DFT results

purple gold (Al2Au); WC; density of states within about 0.2 eV of the Fermi energy 0.302 states/eV per atom; average electron speed at the Fermi level 11.02 10⁵ m/s; arithmetic mean of the Voigt and Reuss shear moduli 40.13 GPa; aggregate Young's modulus Y (VRH) 107.3 GPa; second-order elastic constant C11 148.6 GPa; second-order elastic constant C12 89.66 GPa
ordered Si1.5Ge0.5C [No. 119]; DFT-LDA; density of states within about 0.2 eV of the Fermi energy 0.186 states/eV per atom
fcc Pd; r2SCAN meta-GGA; density of states within about 0.2 eV of the Fermi energy 2.130 states/eV per atom; average electron speed at the Fermi level 2.821 10⁵ m/s
EuO [Fm-3m], -1% uniaxial strain along [111]; LAK (remark: doubtful); density of states within about 0.2 eV of the Fermi energy 0.422 states/eV per atom; DOS spin polarization near EF 89.43 %
NbRuO4 [No. 65], +1.6% uniaxial strain along [100], other dimensions held; GGA-PBE; density of states within about 0.2 eV of the Fermi energy 0.537 states/eV per atom; DOS spin polarization near EF -44.31 %; maximum local spin moment 0.648 Bohr magnetons; E_strain 4.096 meV/atom; uniaxial stress (tension positive) 7.109 GPa
SnSiGe2 [P3m1]; optB86b-vdW; density of states within about 0.2 eV of the Fermi energy 0.083 states/eV per atom
IrMoGe2 [No. 4], -0.8% biaxial strain in the (001) plane; GGA-PBE; density of states within about 0.2 eV of the Fermi energy 0.629 states/eV per atom
AuNaCl2 [No. 123]; GGA-PBE (remark: doubtful); density of states within about 0.2 eV of the Fermi energy 0.144 states/eV per atom
nickeline (NiAs) [No. 194], at 2.5 GPa; AM05; density of states within about 0.2 eV of the Fermi energy 0.542 states/eV per atom; average electron speed at the Fermi level 5.550 10⁵ m/s
NbZrSr2O6 [No. 123]; r2SCAN meta-GGA; density of states within about 0.2 eV of the Fermi energy 0.220 states/eV per atom
GeC3Si6 [No. 8], +2% biaxial strain in the (001) plane; GFN1-xTB (tight binding); density of states within about 0.2 eV of the Fermi energy 0.044 states/eV per atom; E_strain 8.691 meV/atom; direction-averaged in-plane stress σip (positive for tension) 4.451 GPa
Pt3IrGe4 [No. 6], on the lattice of IrPt3Si4; MS2; density of states within about 0.2 eV of the Fermi energy 0.234 states/eV per atom